Calculated properties

Mg4K4SbAs3 (I4mm, No. 107) was studied in GGA-PBEsol, where its Hill-averaged shear modulus GH equals 17.74 GPa, its Young's modulus (Voigt–Reuss–Hill average) equals 43.67 GPa, its maximum zone-centre phonon frequency ω_max of the modelled cell equals 307.8 cm⁻¹, its energy relative to the composition-weighted average of KMgAs and KMgSb in their P4/nmm forms equals 8.441 meV atom⁻¹, its ν (Hill average) equals 0.231 and its polycrystalline P-wave velocity equals 4.115 km s⁻¹.

The (010) surface of InI (Cmcm) (18.6 Å film) was studied in DFT-LDA, where its E_surf equals 0.21 J/m2.

Within vdW-DF-C09, a substitutional antimony impurity at the magnesium site in ZnMgSe2 (P63mc, No. 186) (with 12.5% antimony) (remark: doubtful: the moment doesn't fit the electron count, so bands are partly filled on this k-mesh) is found to have a total magnetic moment per cell of 0.889 Bohr magnetons and a largest on-site spin moment of 0.492 Bohr magnetons.

AlGa2P2As (P3m1, No. 156) was studied in HSE06@PBE, where its calculated energy gap equals 1.97 eV.